Within r²SCAN, Ta2B on InGaP2(110) is found to have an interface energy per unit area of 0.96 J m⁻².
Within HSE, tetragonal ZnGeAs2(101) with a tetragonal MgSiAs2(101) overlayer, fit 3 (remark: not checked against measurements) is found to have a valence band offset Ev(MgSiAs2) − Ev(ZnGeAs2) of -0.56 eV and a conduction band offset Ec(MgSiAs2) − Ec(ZnGeAs2) of 0.14 eV.